| crystal | symmetry | theory | shortest distance from As to another atom [Å] |
|---|---|---|---|
| AsP2 | C2/m | PBE+D3(BJ) | 2.547 |
| realgar (AsS) | P21/c | r2SCAN+D3(BJ) | 2.236 |